First-principles data

Compound & Space group & Case & Functional & Remark & CBM effective mass [mₑ] \\
\hline
half-Heusler ScNiSb & - & at 5 GPa & LDA (VWN) & doubtful: the gap is so narrow that the bands may be inverted & 0.80 \\
tetragonal niobium nitride & I41md, tetragonal & - & GGA-PBEsol & doubtful: the gap is so narrow that the bands may be inverted & 0.46 \\
chalcopyrite lithium gallium telluride & I-42d, tetragonal & - & LDA & - & 0.47 \\
tetragonal AlBAs2 & P-4m2, tetragonal & +1% (001) biaxial strain & WC & - & 0.50 \\
Al2AsSb & P-4m2 & at 2 GPa & WC & - & 0.15 \\
trigonal BeZnS2 & P3m1, trigonal & +1% [0001] uniaxial strain & GGA-PBEsol & doubtful & 0.50 \\
tetragonal Sc2AlN3 & I4/mmm, tetragonal & +4.5% [001] uniaxial strain & LDA & doubtful: the gap is so narrow that the bands may be inverted & 0.17 \\
rhombohedral calcium cyanamide & R-3m, rhombohedral & +1.6% (0001) biaxial strain, out-of-plane dimension fixed & GLLB-SC & - & 0.63 \\
Rb2Sb2Al2O7 & P-3m1 & - & rev-vdW-DF2 & - & 0.74 \\
rutile magnesium fluoride & - & - & PBE+D3(BJ) & - & 0.53 \\
antifluorite sodium selenide & Fm-3m, cubic & at 2 GPa & mBJ & - & 0.37 \\
trigonal Al3PAs2 & P3m1, trigonal & +2% (10-10) biaxial strain & r²SCAN & - & 0.34 \\
half-Heusler TiNiGe & F-43m & - & MS2 & - & 0.83 \\
BAlN2 & R3m & - & LDA & - & 0.42 \\
trigonal AlBP2 & P3m1, trigonal & +0.5% (11-20) biaxial strain & GGA-PBE & - & 0.29 \\
ceria (CeO2) & Fm-3m, cubic & +2.25% (001) biaxial strain, out-of-plane dimension fixed & mBJ & doubtful & 4.67 \\
dolomite CaMgC2O6 & R-3 & - & r²SCAN & - & 1.95 \\
hexagonal lanthanum oxysulfide & - & +1.6% (0001) biaxial strain & LAK & - & 1.00 \\
rhombohedral K4ZnAs2 & R-3m, rhombohedral & - & r²SCAN & - & 0.26 \\
tetragonal LiBeSb & P4/nmm, tetragonal & - & LDA & doubtful & 0.68 \\
HgAl2S4 & Fd-3m & - & LDA & - & 0.14 \\
Tl3TaO4 & I-43m & - & GGA-PBEsol & - & 0.44 \\
tetragonal barium peroxide & - & at 10 GPa & GGA-PBEsol & - & 0.53 \\
tetragonal zirconia & P42/nmc, tetragonal & uniaxial strain ∥ [110]: +3%, transverse dimensions constant & GGA-PBEsol & - & 0.74 \\